Calculated properties

Crystal  Space group  Functional  Shear modulus [GPa]  Young's modulus [GPa]
triclinic Hg3Cd8HfSe12  P1  r2SCAN+rVV10  11  29
Sc7Rh2Te2  Imm2  DFT (PBEsol)  37  96